We ran a thermal average over PBEsol's bands (fitted to HSE06's, with spin-orbit coupling) on TeS2 in No. 5 (carriers: electrons) and found that its HSE06 conductivity effective mass of electrons is 0.939 m_0.